First-principles data

optB88-vdW run on Pd₂Au₂Cu(110) slab (space group No. 12), 7.1 Å film finished: density of states within about 0.2 eV of the Fermi level = 0.581 states/eV per atom